Computed values

| compound | space group | theory | volume by the RPA [Å³ per atom] |
|---|---|---|---|
| Na6Si2O7 | P1, triclinic | the RPA on the volume (on PBEsol's orbitals) | 12.79 |